{"compound": "bare TiN(100) + 5.6 H/nm²", "system": "recoil ejection of TiH from the surface, single trajectory, E_recoil = 9.044 eV, TiH with its bridging ligands kicked collectively along the outward normal, 4 Ti–N + 3 H–Ti bonds to the surface, Ti depth 2.37 Å below the top atom, cell area 0.71 nm², 0 K", "method": "r²SCAN molecular dynamics", "largest displacement of any substrate atom when the TiH fragment breaks free of the surface [Å]": 0.49}